Computed values

A 2D form of Sn3SSe5 (strained +1% along both in-plane axes) was studied in PET-OMAD-S (machine-learned potential), where its energy relative to the unstrained structure equals 1.959 meV per atom and its mean normal membrane stress (tension positive) equals 0.740 N/m.
Within DFT-PBEsol, monoclinic PbSi5 in C2/m, monoclinic ((010) in-plane biaxial strain of +1%) is found to have an energy relative to the unstrained structure of 2.237 meV per atom and an average in-plane stress (tensile positive) of 1.518 GPa.
Within DFT (r2SCAN), monoclinic Ti2AgNaRb2O6 in C2, monoclinic (strained +6.75% in shear between [001] and [010]) is found to have an energy relative to the unstrained structure of 5.538 meV per atom and a shear stress component of 1.790 GPa.
monoclinic Cd3S2Se in C2/m, monoclinic ((001) in-plane biaxial strain of -1.2%) was studied in DFT-PBEsol, where its energy relative to the unstrained structure equals 2.740 meV per atom and its average in-plane stress (tensile positive) equals -1.591 GPa.
Janus SnSSe in P3m1 (+1.6% biaxial strain in the (0001) plane) was studied in PBE+D3(BJ), where its energy relative to the unstrained structure equals 4.656 meV per atom and its average in-plane stress (tensile positive) equals 1.896 GPa.
A sheet of CrBi2S2Te2 (+1.5% biaxial strain in its plane) was studied in SevenNet-l3i5 (machine-learned potential), where its energy relative to the unstrained structure equals 2.464 meV per atom and its mean normal membrane stress (tension positive) equals 1.245 N/m.
Within PET-OMat-S (machine-learned potential), Cd3SSeTe in P3m1 (+3% biaxial strain in the (0001) plane, other dimensions held) is found to have an energy relative to the unstrained structure of 15.56 meV per atom and an average in-plane stress (tensile positive) of 2.541 GPa.
Within DFT-PBE, hexagonal Rb3Cl2Br in P-6m2, hexagonal (-2.4% strain applied along the [0001] axis) is found to have an energy relative to the unstrained structure of 1.924 meV per atom and a uniaxial tensile stress (negative in compression) of -0.615 GPa.
rhombohedral MgGaInO4 in R3m, rhombohedral (strained +3.6% in shear between [1-100] and [0001]) was studied in PET-MAD-S 1.6+D3(BJ) (machine-learned potential), where its energy relative to the unstrained structure equals 3.364 meV per atom and its shear stress component equals 2.629 GPa.
hexagonal lanthanum sesquioxide (-1.5% strain applied along the [1-100] axis) was studied in DFT-PBEsol, where its energy relative to the unstrained structure equals 1.125 meV per atom and its uniaxial tensile stress (negative in compression) equals -1.515 GPa.
Within DFT (r2SCAN), tetragonal In6LaLi in P4/mmm, tetragonal (+3% strain applied along the [110] axis) (remark: doubtful: the k-mesh, or the interpolation on it, may be too coarse) is found to have an energy relative to the unstrained structure of 2.089 meV per atom and a uniaxial tensile stress (negative in compression) of 1.218 GPa.
Within PET-OMAD-S (machine-learned potential), orthorhombic Pt3Ru5 in Pmm2, orthorhombic (-2% strain applied along the [100] axis) is found to have an energy relative to the unstrained structure of 7.406 meV per atom and a uniaxial tensile stress (negative in compression) of -8.837 GPa.
Within MACE-MPA-0 (machine-learned potential), orthorhombic SnIn3Ag3Sb in Pmm2, orthorhombic (+1.2% strain applied along the [010] axis) (remark: doubtful: it relaxed to a cell whose proportions differ from the given one's by over 8%) is found to have an energy relative to the unstrained structure of 0.194 meV per atom and a uniaxial tensile stress (negative in compression) of 0.202 GPa.
monoclinic Zn2CdMgTe4 in Cm, monoclinic (biaxially strained by +2.25% in the (001) plane, cell otherwise fixed) was studied in DFT-PBE (remark: doubtful), where its energy relative to the unstrained structure equals 8.024 meV per atom.
Within PET-OMat-S (machine-learned potential), BiPO4 in Cmcm (+2.25% biaxial strain in the (010) plane) is found to have an energy relative to the unstrained structure of 7.842 meV per atom and an average in-plane stress (tensile positive) of 3.766 GPa.
B20 iron monosilicide (-1% strain applied along the [001] axis) was studied in DFT-PBE, where its energy relative to the unstrained structure equals 1.145 meV per atom and its uniaxial tensile stress (negative in compression) equals -3.285 GPa.
orthorhombic lithium nickel vanadate in Cmcm, orthorhombic (strained +5.4% in shear between [010] and [100]) was studied in PET-OMat-S (machine-learned potential), where its energy relative to the unstrained structure equals 4.753 meV per atom and its shear stress component equals 2.582 GPa.
Within r2SCAN+rVV10, tetragonal lead(II) titanate in P4mm, tetragonal ((001) in-plane biaxial strain of +2.4%) is found to have an energy relative to the unstrained structure of 10.55 meV per atom and an average in-plane stress (tensile positive) of 5.957 GPa.
monoclinic NbTa3O10 in Pm, monoclinic (under uniaxial strain of +1% in the [010] direction, other dimensions fixed) was studied in DFT-PBE, where its energy relative to the unstrained structure equals 2.612 meV per atom and its uniaxial tensile stress (negative in compression) equals 6.294 GPa.
Hg2Zn5S6Te in R3m (+2% biaxial strain in the (0001) plane, other dimensions held) was studied in DFT-PBEsol, where its energy relative to the unstrained structure equals 6.380 meV per atom and its average in-plane stress (tensile positive) equals 2.651 GPa.
Within DFT-PBEsol, rhombohedral Cd2PI in R3m, rhombohedral ((0001) in-plane biaxial strain of +1.5%) is found to have an energy relative to the unstrained structure of 3.870 meV per atom and an average in-plane stress (tensile positive) of 1.385 GPa.
A sheet of InGaS2 (+3% biaxial strain in its plane) was studied in DFT (r2SCAN), where its energy relative to the unstrained structure equals 14.97 meV per atom and its mean normal membrane stress (tension positive) equals 2.585 N/m.
Within DFT-PBEsol, rhombohedral AlIn3As4 in R3m, rhombohedral ((0001) in-plane biaxial strain of -1.5%) is found to have an energy relative to the unstrained structure of 4.835 meV per atom and an average in-plane stress (tensile positive) of -1.926 GPa.
zinc-blende gallium monoarsenide ((110) in-plane biaxial strain of +0.75%) was studied in bond-order (force field), where its energy relative to the unstrained structure equals 1.173 meV per atom and its average in-plane stress (tensile positive) equals 1.096 GPa.